Co2ZnSn (P4/mmm), (110) surface, 8.6 Å film by DFT-PBE => net magnetic moment 0.09 μB per atom
Sb6Se4Te5 (P1, no. 1), neutral Se-on-Te antisite defect (site 5 of 5), 30 atoms per supercell by PBE+D3(BJ) => mean outward shift of the defect site's first shell of neighbours -0.086 Å, largest shift of a host atom 0.116 Å
SnPtS4 (P2/m, no. 10), sheet, 1L by DFT (LDA) => ionization potential 6.24 eV
InAl2AsSb2 (P3m1, no. 156), (11-20) surface plane, d_slab = 4.4 Å by DFT (LDA) => electron affinity 3.75 eV
MgV2O6 (C2/m, no. 12), (110) surface plane, d_slab = 13.0 Å by LDA+U (remark: doubtful: it includes the strain energy of another functional's geometry) => surface energy 0.93 J/m²
MoGeSi (I4mm, no. 107), (110) surface plane, d_slab = 11.5 Å by DFT-PBE (remark: doubtful: it includes the strain energy of another functional's geometry) => surface energy 1.91 J/m²
Mo, (001) surface plane, d_slab = 9.4 Å by DFT (r2SCAN) => density of states within about 0.2 eV of the Fermi level 0.957 states/eV per atom
ordered W0.6Mo0.4 (C2/m, no. 12), (110) surface plane, d_slab = 4.2 Å by PET-OMAD-S (machine-learned potential) => surface energy 3.35 J/m²